{"formula": "Sb2Se2Te", "case": "free-standing 2D crystal", "xc": "MS2", "ionization energy [eV]": 5.65}
{"formula": "ordered Sn0.25Si0.75C", "sg": "P-43m", "xc": "DFT-PBEsol", "remark": "doubtful: it includes the strain energy of another functional's geometry", "ΔEf [eV atom⁻¹]": 0.07}
{"formula": "LaTeF", "sg": "P4/nmm", "case": "(100) facet, 10.6 Å thick film", "xc": "PBE+D3(BJ)", "remark": "doubtful: it includes the strain energy of another functional's geometry", "specific surface energy [J/m²]": 0.82}
{"formula": "Ga2AlSb3", "sg": "P3m1", "case": "(11-20) facet, 4.4 Å thick film", "xc": "DFT-PBE", "average nearest-neighbour interatomic distance [Å]": 2.645, "film thickness measured between the outermost atomic centers [Å]": 2.798, "closest atom–atom distance [Å]": 2.642}
{"formula": "GaAlP2", "case": "(11-20) film, about 8 Å thick ({110} on the underlying cubic axes), with N for the outermost P", "xc": "HSE06@PBE", "calculated direct band gap [eV]": 0.997}
{"formula": "Cd2PCl", "sg": "P3m1", "case": "(11-20) facet, 8.6 Å thick film", "xc": "DFT-PBEsol", "ionization energy [eV]": 5.35}
{"formula": "ordered Sn0.25Ge0.25Si0.5O2", "sg": "P1", "xc": "DFT-r2SCAN", "electron effective mass m* [m_0]": 0.67}
{"formula": "ordered Sn0.5Ge0.5Te", "sg": "R3m", "case": "(11-20) facet, 4.3 Å thick film", "xc": "DFT-PBEsol", "ionization energy [eV]": 4.42}